Calculated properties

According to PBEsol (partly with r2SCAN force constants) + T-matrix and Boltzmann transport, Ti on C's site in 4H-SiC [P63mc] (4H polytype, hexagonal (h) C site, charge +2, Ti relaxed off the site, like an interstitial beside a vacancy, no free-carrier scattering, 1e20 defects/cm³, averaged over directions) (remark: the same calculation in r2SCAN missed its lab check on dopants that give free carriers; the defect's scattering is probably a little low; from a small supercell, whose images affect the defect strongly) has a phonon thermal conductivity at 200 K of 241 W m⁻¹ K⁻¹, a phonon thermal conductivity at 400 K of 106 W m⁻¹ K⁻¹ and a phonon thermal conductivity at 600 K of 74.2 W m⁻¹ K⁻¹.
At the PBEsol (partly with r2SCAN force constants) + T-matrix and Boltzmann transport level, interstitial As (As(i)) in cubic diamond (C) (q = +2, 1 unpaired spin, defect density 1e20 cm⁻³, without phonon-carrier scattering) (remark: the same calculation in r2SCAN missed its lab check on dopants that give free carriers; leaves out scattering by the defect's spin or reorientation; from a small supercell, whose images affect the defect strongly) shows a phonon thermal conductivity at 200 K of 649 W m⁻¹ K⁻¹, a phonon thermal conductivity at 400 K of 344 W m⁻¹ K⁻¹ and a phonon thermal conductivity at 600 K of 313 W m⁻¹ K⁻¹.